Within r2SCAN+rVV10, a (10-14)-oriented surface of MgHfO₃ (magnesium hafnate) (#148) is found to have a specific surface energy of 1.39 J/m2.